Computed values

AlGa2BAs4(11-20) (R3m, #160), 9.6 Å thick by HSE06 -> average nearest-neighbour interatomic distance 2.288 Å, height difference between the highest and lowest nuclei in the film 8.574 Å, minimum interatomic distance 2.025 Å
Cu3Pt(11-20) (R-3m, #166), 5.3 Å thick by r2SCAN -> average nearest-neighbour interatomic distance 2.471 Å, height difference between the highest and lowest nuclei in the film 4.069 Å, minimum interatomic distance 2.416 Å
TaSi(001) (P2_13, #198), 5.0 Å thick by r2SCAN -> average nearest-neighbour interatomic distance 2.600 Å, height difference between the highest and lowest nuclei in the film 3.158 Å, minimum interatomic distance 2.593 Å
CuIn3 (P21/m), (010) surface, 7.9 Å film by r2SCAN -> average nearest-neighbour interatomic distance 2.682 Å, height difference between the highest and lowest nuclei in the film 6.038 Å, minimum interatomic distance 2.652 Å